Simulation summary

a-InGaZnO4 (low density, 5.24 g/cc), O atom (bonded to 2 In and 1 Ga; 3.46 Å from the defect) at an O vacancy (charge 0; the missing O was bonded to 2 In and 1 Zn; nearest metals In at 1.8 Å, Zn at 2.1 Å, In at 2.5 Å, Ga at 3.1 Å and Ga at 3.6 Å); DFT-r2SCAN (remark: such values missed their lab check; a learned potential made the glass); quadrupole coupling C_Q of ¹⁷O: 5.05 MHz; field-gradient asymmetry η: 0.73